| formula | system | functional | remark | result |
|---|---|---|---|---|
| O(2×2)/Ru(0001) surface with hcp-site O at 1/4 ML coverage | N atom (bonded to H, and to 3 Ru of the surface) of intact adsorbed NH, adsorption density 0.99 nm⁻² | r2SCAN+rVV10 | - | bond length N-H 1.02 Å; shortest bond length N-Ru (to the surface) 1.99 Å; longest bond length N-Ru (to the surface) 2.00 Å; height above the adsorbate-free surface's top heavy atom 0.1 Å |
| NH<sub>2</sub>/H-terminated AlN(10-10) (one NH<sub>2</sub> on each top-layer Al, one H on each top-layer N) | surface N atom (bonded to H and Al, and to Si of the adsorbate; accepting 2 H bonds from N, donating an H bond to N; level with the adsorbate-free surface's top heavy atom) beside the adsorbed product of the step N-H* + SiH(NMe2)3 → N-SiH(NMe2)2* + HNMe2, adsorption density 1.08 nm⁻² | r2SCAN+rVV10 | the product may have lower forms | bond length N-H 1.02 Å; bond length N-Al 1.84 Å; bond length N-Si (to the adsorbate) 1.71 Å; shortest hydrogen-bond length from H to its acceptor (accepted from N) 2.29 Å; hydrogen-bond length from H to its acceptor (donated to N) 2.18 Å |